DFT results

| Crystal | Theory | Energy relative to the starting structure [eV] |
|---|---|---|
| GaN: GaN with 1 Al and 2 H added, and 1 Ga removed, in charge state +2, structure e9ca60 | r²SCAN | -0.35 |
| Si: silicon with 1 Au, 2 C and 2 H added, and 2 Si removed, structure fce483 | PBEsol | -3.53 |
| Cu: the Cu(111) surface with 2 C and 2 O added, and 1 Cu removed, structure f94cdf | PBEsol | -0.16 |
| MgO: MgO with 1 B, 1 C and 1 H added, and 1 O removed, in charge state +2, structure b76620 | r²SCAN | -2.35 |
| MoS2: monolayer MoS2 with 1 Cl, 1 N and 1 H added, and 1 S removed, structure bcc11a | PBEsol | -1.75 |
| Ru: the Ru(0001) surface with 2 O and 1 H added, structure a17c59 | PBEsol | -0.35 |
| C: diamond with 4 H added, in charge state −1, structure cc029a | r²SCAN | -6.67 |
| HfO2: polar orthorhombic HfO2 with 1 O, 1 Zr and 1 H added, and 1 Hf removed, in charge state −2, structure f237e5 | PBEsol | 0.26 |